{"compound": "BaZnPb", "space_group": "P63/mmc", "system": "r2SCAN structure", "method": "r2SCAN+SOC + Boltzmann transport with a constant mean free path", "remark": "the same calculation in r2SCAN missed its lab check; a component's sign depends on the scattering that is assumed; so anisotropic that a polycrystal's value can lie far from the mean", "ordinary R_H (B ∥ a, B → 0, 295 K) [×10⁻¹⁰ m³/C]": -44.8, "ordinary Hall coefficient R_0 in the low-field limit (T = 295 K, H ∥ c, negative for electrons) [×10⁻¹⁰ m³/C]": -66.4, "ordinary Hall effect (OHE) coefficient averaged over orientations at 295 K (weak field, negative for electrons) [×10⁻¹⁰ m³/C]": -52.0}
{"compound": "La2B3Br", "space_group": "P-6m2, hexagonal", "system": "r2SCAN structure", "method": "r2SCAN + Boltzmann transport with a constant relaxation time", "remark": "this method missed its lab check on Hall coefficients for a constant mean free path; the mean Hall coefficient's sign depends on the scattering that is assumed", "ordinary R_H (B ∥ a, B → 0, 295 K) [×10⁻¹⁰ m³/C]": 3.42, "ordinary Hall coefficient R_0 in the low-field limit (T = 295 K, H ∥ c, negative for electrons) [×10⁻¹⁰ m³/C]": 28.3, "ordinary Hall effect (OHE) coefficient averaged over orientations at 295 K (weak field, negative for electrons) [×10⁻¹⁰ m³/C]": 11.7}
{"compound": "rock-salt LaSe", "system": "r2SCAN structure", "method": "r2SCAN+SOC + Boltzmann transport with a constant relaxation time", "remark": "the same calculation in r2SCAN missed its lab check on Hall coefficients for a constant mean free path; without dispersion, so weakly bound layers or chains may lie too far apart", "low-field Hall coefficient R_0 at T = 295 K [×10⁻¹⁰ m³/C]": -3.15}
{"compound": "Zr3Hg", "space_group": "Pm-3n", "system": "r2SCAN structure", "method": "r2SCAN+SOC + Boltzmann transport with a constant relaxation time", "remark": "the same calculation in r2SCAN missed its lab check on Hall coefficients for a constant mean free path", "low-field Hall coefficient R_0 at T = 295 K [×10⁻¹⁰ m³/C]": 0.578}
{"compound": "CaNiGe2", "space_group": "Cmcm, orthorhombic", "system": "r2SCAN structure, axes c < a < b", "method": "HSE06 + Boltzmann transport with a constant mean free path", "remark": "the same calculation in r2SCAN missed its lab check; a component's sign depends on the scattering that is assumed", "ordinary R_H (B ∥ a, B → 0, 295 K) [×10⁻¹⁰ m³/C]": 3.27, "ordinary low-field Hall coefficient R_H for B ∥ b at 295 K (negative for electrons) [×10⁻¹⁰ m³/C]": 0.137, "ordinary Hall coefficient R_0 in the low-field limit (T = 295 K, H ∥ c, negative for electrons) [×10⁻¹⁰ m³/C]": 1.40, "ordinary Hall effect (OHE) coefficient averaged over orientations at 295 K (weak field, negative for electrons) [×10⁻¹⁰ m³/C]": 1.60}
{"compound": "CrB-type YGe", "space_group": "Cmcm", "system": "r2SCAN structure, axes c < a < b", "method": "r2SCAN+SOC + Boltzmann transport with a constant mean free path", "remark": "the same calculation in r2SCAN missed its lab check; a component's sign depends on the scattering that is assumed; so anisotropic that a polycrystal's value can lie far from the mean", "ordinary R_H (B ∥ a, B → 0, 295 K) [×10⁻¹⁰ m³/C]": -0.183, "ordinary low-field Hall coefficient R_H for B ∥ b at 295 K (negative for electrons) [×10⁻¹⁰ m³/C]": 2.07, "ordinary Hall coefficient R_0 in the low-field limit (T = 295 K, H ∥ c, negative for electrons) [×10⁻¹⁰ m³/C]": 5.61, "ordinary Hall effect (OHE) coefficient averaged over orientations at 295 K (weak field, negative for electrons) [×10⁻¹⁰ m³/C]": 2.50}
{"compound": "ScOsB2", "space_group": "Pnma", "system": "r2SCAN structure, axes b < a < c", "method": "r2SCAN+SOC + Boltzmann transport with a constant relaxation time", "remark": "the same calculation in r2SCAN missed its lab check on Hall coefficients for a constant mean free path", "ordinary R_H (B ∥ a, B → 0, 295 K) [×10⁻¹⁰ m³/C]": -21.0, "ordinary low-field Hall coefficient R_H for B ∥ b at 295 K (negative for electrons) [×10⁻¹⁰ m³/C]": 4.17, "ordinary Hall coefficient R_0 in the low-field limit (T = 295 K, H ∥ c, negative for electrons) [×10⁻¹⁰ m³/C]": -1.24, "ordinary Hall effect (OHE) coefficient averaged over orientations at 295 K (weak field, negative for electrons) [×10⁻¹⁰ m³/C]": -6.02}
{"compound": "AuTl2", "space_group": "I4/mcm, tetragonal", "system": "r2SCAN structure", "method": "HSE06 + Boltzmann transport with a constant mean free path", "remark": "the same calculation in r2SCAN missed its lab check", "ordinary R_H (B ∥ a, B → 0, 295 K) [×10⁻¹⁰ m³/C]": -2.54, "ordinary Hall coefficient R_0 in the low-field limit (T = 295 K, H ∥ c, negative for electrons) [×10⁻¹⁰ m³/C]": -1.24, "ordinary Hall effect (OHE) coefficient averaged over orientations at 295 K (weak field, negative for electrons) [×10⁻¹⁰ m³/C]": -2.10}